First-principles data

A C atom (in C2H6Al; bonded to 3 H and Al, and to Mo of the surface) of reacted AlMe2Cl (split into C2H6Al (on Mo) and Cl (on Mo)) on clean Mo(110) (coverage 0.89 per nm²) was studied in r2SCAN ΔSCF on r2SCAN+rVV10 geometries (remark: its lab check passed, but had no case like this; other products may be lower), where its C 1s XPS peak position on a Fermi-referenced binding-energy scale calibrated with one measured line equals 283.38 eV.

a free-standing (001) slab of monoclinic (P21/c) HfO2 with 6 cation layers (at +3% biaxial strain, bare) was studied in r2SCAN+rVV10 (remark: not checked against measurements; the k-mesh can miss a band edge), where its electron affinity measured from the bulk EC to the mean of the two surface vacuum levels equals 3.07 eV.

Within ωB97M-V//ωB97X-D3(BJ), the gas-phase ion-pair formation e⁻ + HfCpH2 → HfH2⁺ + Cp⁻ + e⁻ (remark: not checked against measurements) is found to have a minimum energy thermochemically required for the reaction at 0 K of 10.04 eV.

An O atom (bonded to 1 In, 1 Ga and 1 Zn; 3.74 Å from the defect) at an O vacancy holding one H (charge +1; as H on metal; the missing O was bonded to 2 Ga and 2 Zn; nearest metals Zn at 1.6 Å, Zn at 2.2 Å, Ga at 2.3 Å, Ga at 2.6 Å and Ga at 3.5 Å) in non-crystalline InGaZnO4 formed by cooling at 3 kelvin per picosecond was studied in r2SCAN meta-GGA (remark: not checked against measurements; a learned potential made the glass; without the cell's charged background, about 0.2 eV higher per unit of positive charge; with the core hole its sign may differ), where its O 1s binding energy shift in the initial-state approximation, relative to the O mean in the pristine film equals -0.02 eV and its O 1s binding energy shift in the initial-state approximation, relative to the same atom without the defect equals 0.00 eV.

Within ωB97X-D3(BJ), gaseous SiF2(NHtBu)⁺ (singlet, cation of: (tert-butylamido)difluorosilicon) is found to have a r(Si-F) (center to ligand) of 1.543 angstrom, a Si–N distance of 1.614 angstrom, a F–Si–F valence angle of 113 °, a minimum F-Si-N angle of 120 ° and a largest ∠F–Si–N of 127 °.

Within rev-vdW-DF2//r2SCAN+rVV10, the reaction [S]* + Mo(NMe2)4 → NMe2* + [S]Mo(NMe2)3* (Mo(NMe2)4 = tetrakis(dimethylamido)molybdenum) at a full inhibitor layer of butanethiol (bound by BuSH → C4H9* + S* + ½ H2; 2.7 per nm²), less one molecule per cell, on clean W(110) (1.48 nm² cell) (remark: not checked against measurements) is found to have an energy change of reaction from isolated reactants to adsorbed products of -0.82 eV and a reaction energy to the fully separated products, referenced to the separated reactants of 1.91 eV.

the gas-phase dissociation Rh(hfac)(cod) → Rh(hfac) + cod (cod: 1,5-cyclooctadiene, hfac: hexafluoroacetylacetonato) was studied in ωB97M-V//ωB97X-D3(BJ) (remark: not checked against measurements; a ground state's spin is unsure), where its bond dissociation energy at 0 K equals 3.59 eV.

layered hexagonal (held flat) ZnO with Mg on 41.7% of the cation sites (stress-free, one quasi-random Zn28Mg20O48 cell) was studied in r2SCAN+rVV10, where its volume per cation equals 22.16 Å3 and its lattice constant ratio (c/a) equals 1.249.